Computed values

With r²SCAN, we obtain for N on C's site at the C core of the basal 90° Shockley partial in SiC (P63mc) (4H polytype, Burgers vector 1/3⟨1-100⟩, line along ⟨11-20⟩, glide plane (0001), core structure: glide set, with the single-period reconstruction, one defect per 12.3 Å of line) (remark: this method missed its lab check in Si; the clean core has a lower form, which was corrected for) a binding energy to the dislocation (positive if they attract, Fermi level 0.51 eV above the valence band) of 0.53 eV and a binding energy to the dislocation (positive if they attract, Fermi level 2.07 eV above the valence band) of 2.20 eV.

Calculations on Fe_Ga at the As-core Lomer edge dislocation in cubic GaAs (gallium arsenide) (No. 216) (Burgers vector 1/2⟨110⟩, line along ⟨110⟩, glide plane (001), core structure: 5/7 ring, one defect per 16.0 Å of line) with r²SCAN (remark: this method missed its lab check in Si; may be much too strong, as the cell's other dislocations add to the shear; includes the potential of a charged line, which depends on the cell; the crystal between the cell's cores is strongly sheared) yield a binding energy to the dislocation (positive if they attract, Fermi level 0.24 eV above the valence band) of 0.53 eV and a binding energy to the dislocation (positive if they attract, Fermi level 0.37 eV above the valence band) of 0.66 eV.